DFT results

When Pb8Te7Se in Fmm2 is calculated with r2SCAN, the mixing energy relative to PbTe and PbSe in the Cmcm structure is 5.684 meV/atom.